Computed values

At the r2SCAN+rVV10 level, AsPSe3 (space group P21/c, #14) shows a bulk modulus of 19 GPa.

According to DFT-r2SCAN, ordered PtGe0.5Si0.5 (space group P21/m, #11) has a bulk modulus of 169 GPa.

At the DFT-r2SCAN level, SrAu2Al2 (space group P4/nmm) shows a bulk modulus of 83 GPa.

At the r2SCAN+rVV10 level, Pd6Ge2Bi (space group P-62m, #189) shows a bulk modulus of 148 GPa.

According to DFT-r2SCAN, Ba2Sr2Zr3O8Se2 (space group I4/mmm, #139) has a bulk modulus of 102 GPa.

At the r2SCAN+rVV10 level, CO2 (space group Cmce, #64) shows a bulk modulus of 11 GPa. Measurements on CO2 (I, Pa-3) find a bulk modulus of 6.1 GPa.

According to DFT-r2SCAN, Sc5GeS4 (space group I4/m, #87) has a bulk modulus of 98 GPa.

At the r2SCAN+rVV10 level, Rb4SrCl6 (space group R-3c) shows a bulk modulus of 17 GPa.